| Compound | Space group | Case | Functional | Result |
|---|---|---|---|---|
| Ti2TaMoCo8 | Pmm2 | - | GGA-PBEsol | unit-cell parameter a 4.645 Å; lattice constant b 4.649 Å; c 6.576 Å |
| InGa3Al4Se8 | P3m1 | - | r2SCAN+D3(BJ) | unit-cell parameter a 3.777 Å; c 32.72 Å |
| Ga2In4PAs5 | No. 6 | Ge substitutional on Ga (Ge(Ga)) (site 1 of 2), 25% Ge substitution | r2SCAN meta-GGA | unit-cell parameter a 7.279 Å; lattice constant b 4.228 Å; c 10.28 Å; avg. dopant–NN distance (4 neighbors) 2.530 Å; volumetric strain based on volume per atom 1.230 % |
| Pb3MgS3Se | No. 8 | - | GGA-PBEsol | unit-cell parameter a 13.59 Å; lattice constant b 4.076 Å; c 7.166 Å; crystal density 6.991 g/cm^3; mean nearest-neighbor separation 2.765 Å; average distance from S to its 6 nearest neighbors 2.894 Å |